Calculated properties

amorphous In-Ga-Zn-O (In:Ga:Zn = 2:1:2), In atom (neighbours O at 2.12, 2.15, 2.17, 2.20 and 2.24 Å; nearest metal Ga at 2.96 Å; 2.19 Å from the defect) at an O vacancy (charge +1; the missing O was bonded to 2 In and 2 Zn; nearest metals Zn at 1.8 Å, Zn at 1.9 Å, In at 2.2 Å, In at 2.6 Å and Ga at 3.3 Å) by LAK on r2SCAN geometries (remark: not checked against measurements; a learned potential made the glass; it may ionize in a larger cell; the isotropic part lacks core polarization; this form is never the stable one in HSE06) -> isotropic hyperfine constant A_iso of ¹¹⁵In 193 MHz, weakest principal hyperfine coupling to the indium-115 nucleus 176 MHz, middle eigenvalue of the In-115 hyperfine matrix (ordered by magnitude) 178 MHz, strongest principal hyperfine coupling to the indium-115 nucleus 225 MHz